Simulation summary

formula & symmetry & case & functional & remark & result \\
\hline
As1 Ni1 Ta1 & Pnma, No. 62 & geometry optimized at the r²SCAN level, axis convention b < a < c & PBEsol & - & (ρ₀λ)_a, constant mean free path 44.3 ×10⁻¹⁶ Ω m²; ρλ along the b axis at constant λ 50.1 ×10⁻¹⁶ Ω m²; ρλ along the c axis at constant λ 49.5 ×10⁻¹⁶ Ω m²; ρ·λ (constant-MFP model, with ρ taken as 3/Tr σ) 47.8 ×10⁻¹⁶ Ω m² \\
β-Si3N4(0001) with 6.0 NH2 and 6.0 NH per nm² & - & reaction N-H* + SiMe2(NMe2)2 → N-SiMe2(NMe2)* + HNMe2 (first ligand exchange), 1.50 nm² cell & r2SCAN+rVV10 & this method missed its lab check on barriers & E$_a$ (relative to the adsorbed state) 1.72 eV; relative energy of the transition state (zero = separated reactants) 1.12 eV; reverse barrier from the adsorbed products 1.85 eV; ΔE‡_overall, largest rise from any state to a subsequent one, desorption step included 1.72 eV \\